Simulation summary

We ran MACE-MPA-0 (machine-learned potential) on Zr4AsN2S [P-6m2] and found that its incompressibility is 150 GPa.
When ZnGaAlSeS₂Te [#1] is calculated with HISS, the incompressibility is 48 GPa.
When ZnCd₂Al₂Se₆ [#1] is calculated with SevenNet-0 (machine-learned potential), the incompressibility is 28 GPa.
We ran PET-MAD-S 1.6 (machine-learned potential) on Cd₂Ge₂BiAs₃ [#5] and found that its incompressibility is 54 GPa.